First-principles data

We ran r2SCAN on a single Co interstitial in bond-switching amorphous SiO2 of ordinary density (charge state 0, averaged over the lowest-energy site in each cell) (remark: this method missed its lab check; the glass is a bond-switching model) and found that its distance from Co to its nearest atom is 1.75 Å. We ran r2SCAN on C-site Co impurity at the 90-degree Shockley partial dislocation in carbon (#227) (Burgers vector 1/6⟨112⟩, line along ⟨110⟩, glide plane (111), core structure: glide set, with the double-period reconstruction, one defect per 10.1 Å of line) and found that its distance from Co to its nearest atom (at the core, charge 0) is 1.77 Å, its Löwdin charge of Co (at the core, charge 0) is 0.89 e, its Hirshfeld moment of Co (at the core, charge 0) is 0.58 μB, its distance of its best site from the core's centre (charge 0) is 2.3 Å and its excess Voronoi volume of its best site in the clean core (charge 0) is 11.8 %. We ran r2SCAN on Co_i in amorphous Si4O5N2 (charge state +2, averaged over the lowest-energy site in each cell) (remark: this method missed its lab check; a learned potential made the glass) and found that its distance from Co to its nearest atom is 1.86 Å. When a single Co impurity in organosilicate low-k glass (SiCOH) with one methyl group for each three Si (charge state -1, averaged over the lowest-energy site in each cell) is calculated with r2SCAN (remark: this method missed its lab check; the glass is a bond-switching model), the distance from Co to its nearest atom is 1.85 Å.